Calculated properties

DFT-PBEsol run on Cr7Sn (space group Pm-3) finished: R at 589 nm = 65.26 %, index of refraction at 589 nm = 3.767, index of refraction at 193 nm = 1.129, optical extinction coefficient at a wavelength of 193 nm = 2.138